{"compound": "substitutional W at the Si site 0.3 Å below the Ni/Si-terminated NiSi(111) surface", "system": "shortest axis b, longest axis c, tungsten relaxes out of the lattice site", "method": "BEEF-vdW on rescaled rev-vdW-DF2 geometries", "remark": "the same calculation in rev-vdW-DF2 missed its lab check on pure metals", "E_f(W_Si) with respect to solid W and Si [eV]": 2.52, "ΔE_seg (this site minus the equivalent site at 4.9 Å depth) [eV]": -0.32}
{"compound": "Rh self-diffusion along the Σ3 (112)[1-10] symmetric tilt grain boundary in fcc Rh", "method": "PBEsol", "remark": "the same calculation in r2SCAN missed its lab check", "vacancy formation energy Ev^f (Rh) [eV]": 1.73, "Rh self-interstitial formation energy [eV]": 3.08}
{"compound": "gaseous Mo(CO)(NO)⁻", "system": "anion of: carbonyl(nitrosyl)molybdenum", "method": "ωB97M-V//ωB97X-D3(BJ)", "remark": "spin-contaminated", "ground-state 2S + 1 value": 1}
{"compound": "clean (001)-oriented C54 TiSi2 surface", "system": "C atom (bonded to H, 2 C and Mg, and to Ti of the surface) of intact adsorbed MgCp2, 0.64 nm⁻² coverage", "method": "PBEsol ΔSCF on r2SCAN+rVV10 geometries", "remark": "its lab check passed, but had no case like this; the thin slab distorts; the surface is metastable, as it has a lower form; partly dissociated, with a bond stretched by over 18%", "binding energy Eb of the carbon 1s level with respect to the Fermi energy after calibration to one experimental line [eV]": 284.51}
{"compound": "substitutional defect Al_Sn in an unsupported 1T-SnS2 sheet one monolayer thick", "method": "r2SCAN+rVV10 + spin-orbit coupling", "remark": "such values missed their lab check", "(+/2+) level relative to the valence band maximum [eV]": -0.29, "(+/2+) level's depth below the conduction band minimum [eV]": 2.24, "charge-state transition energy E(+2/+1) on the absolute vacuum scale [eV]": -7.40, "(-/+) level relative to the valence band maximum [eV]": 0.61, "(-/+) level's depth below the conduction band minimum [eV]": 1.35, "charge-state transition energy E(+1/-1) on the absolute vacuum scale [eV]": -6.50}
{"compound": "fragmentation of surface-bound MoO2(NH) into surface-bound MoO2 and NH on the (001) face of beta-Mo2N terminated by molybdenum and nitrogen", "method": "harmonic transition-state theory on rev-vdW-DF2", "remark": "this method missed its lab check on barriers", "log10 of the forward rate constant in s⁻¹ at 200 °C": 3.0, "log10 of the forward rate constant in s⁻¹ at 300 °C": 4.7, "log10 of the forward rate constant in s⁻¹ at 400 °C": 6.0, "log10 of the site-normalized backward rate constant in s⁻¹ at unit coverages, 300 °C": 0.9}
{"compound": "gaseous BMeEt⁺", "system": "singlet, cation of: ethyl(methyl)boron", "method": "ωB97X-D3(BJ)", "ZPE [eV]": 2.823}
{"compound": "near-interface V_N in a SiO2/Si3N4 stack", "system": "d = 3.1 Å from interface 1 into a-Si3N4, local coordination 3 × Si", "method": "TASK", "remark": "one site in one model; a metastable level in HSE06; a nearby site is lower; a lower state of another sort isn't counted; not converged with the cell's size; the same calculation in HSE06 missed its lab check", "thermodynamic transition level ε(-2/-3) relative to the valence band maximum of amorphous Si3N4 [eV]": 2.18}
{"compound": "amorphous InGaZnO_x (In/Ga/Zn molar ratio 2/1/2)", "system": "O atom (bonded to 2 In and 1 Zn; 3.64 Å from the defect) at interstitial H (charge +1; as a hydroxyl; nearest metals In at 2.5 Å, In at 2.7 Å, In at 2.8 Å, Zn at 2.8 Å and In at 2.9 Å)", "method": "r²SCAN", "remark": "not checked against measurements; a learned potential made the glass; includes a lasting rearrangement of the glass; without the cell's charged background, about 0.2 eV higher per unit of positive charge; with the core hole its sign may differ", "O 1s binding energy shift in the initial-state approximation, relative to the O mean in the pristine film [eV]": -0.11, "initial-state oxygen 1s core-electron binding energy minus that of the same atom without the defect [eV]": 0.06}
{"compound": "a-SiO2 (4.1 OH/nm²)", "system": "acetone adsorbed, lateral cell area: 1.45 nm²", "method": "r2SCAN+rVV10", "remark": "one patch of a glass that a learned potential made; the slab has a lower form", "closest approach of the molecule's O to any surface H atom [angstrom]": 1.71, "Q_Bader(adsorbate) [e]": 0.07}
{"compound": "low-density a-InGaZnO4 (ρ = 5.53 g/cm³)", "system": "In atom (with a share of the trapped electrons; neighbours O at 2.11, 2.14, 2.32 and 2.47 Å; nearest metal Ga at 2.64 Å; 1.71 Å from the defect) at an O vacancy (charge 0; the missing O was bonded to 1 In and 2 Ga; nearest metals Ga at 1.6 Å, In at 1.7 Å, Ga at 2.5 Å, Zn at 3.0 Å and Ga at 3.5 Å)", "method": "HSE06 on r2SCAN geometries", "remark": "such values missed their lab check, which had only other elements; a learned potential made the glass; the sign means little, as η is near 1", "¹¹⁵In quadrupolar coupling constant C_Q [MHz]": 239, "asymmetry ηQ of the quadrupole coupling tensor": 0.93}
{"compound": "amorphous indium gallium oxide (2:1 In:Ga) with one O replaced by N", "system": "O site originally coordinated by two Ga at 1.92 and 1.93 Å and two In at 2.12 and 2.17 Å", "method": "HSE06", "remark": "a learned potential made the glass; not checked against measurements, and a related check on crystals missed; a single hole may be bound too weakly; one site in one model", "(0/+) level's depth below the conduction band minimum [eV]": 0.66, "(-/0) level's depth below the conduction band minimum [eV]": 1.21, "(0/+) level relative to the valence band maximum [eV]": 1.85, "(-/0) level relative to the valence band maximum [eV]": 1.30}
{"compound": "diamond cubic Si", "space_group": "Fd-3m", "system": "interstitial Ta, charge +2, spin 3/2, about Td symmetry, nucleus: Si with 4 Si at 2.35 to 2.36 Å, 5.96 Å from the atom with the most spin, mean of 12 alike", "method": "HSE06", "remark": "sensitive to the k-mesh", "site spin magnetisation (Voronoi-cell integration) [electrons]": 0.007, "net s-electron spin within the atom's projector augmented-wave sphere [electrons]": 0.001, "local p-channel spin population (PAW-sphere projection) [electrons]": 0.003}
{"compound": "amorphous InGaZnO_x (In/Ga/Zn molar ratio 4/1/1)", "system": "O atom (neighbours In at 2.16 Å (which has 6 O), In at 2.17 Å (6 O), In at 2.25 Å (5 O), In at 2.45 Å (6 O)), defect-free quenched configuration #3", "method": "r²SCAN", "remark": "not checked against measurements; a learned potential made the glass", "O 1s binding energy shift in the initial-state approximation, relative to the O mean in the pristine film [eV]": 0.08}
{"compound": "reaction MoOCl4* + SiH3* → MoOCl3* + SiH3Cl* on Mo/Si-terminated tetragonal MoSi2(110)", "method": "rev-vdW-DF2", "remark": "this method missed its lab check; the barrier may be too low, as DFT didn't follow the whole path", "activation energy Ea (reference: reactants adsorbed separately) [eV]": 0.31}
{"compound": "loss of one H atom from adsorbed CH3C(O)CHCCH to the Al/Ir-terminated IrAl(110) surface, leaving CH2C(O)CHCCH* and H*", "method": "r2SCAN+rVV10//rev-vdW-DF2", "remark": "the same calculation in rev-vdW-DF2 missed its lab check", "energy barrier for the surface reaction from the adsorbed initial state [eV]": 1.07}